Simulation summary

rhombohedral NiO6Pb2Pt [R3, No. 146]
functional: DFT-r2SCAN
net magnetization: 0.20 μB per atom

BaLuP2O8 [P-3m1], -2% biaxial strain in the (0001) plane
functional: HSE03+SOC
mean atomic volume: 15.5 Å3/atom

tetragonal Cd3SeTe2 [I4/mmm, No. 139]
functional: WC
mean atomic volume: 25.9 Å3/atom

cubic Co4FeTa [F-43m, No. 216]
functional: DFT-HSE06
net magnetization: 1.54 μB per atom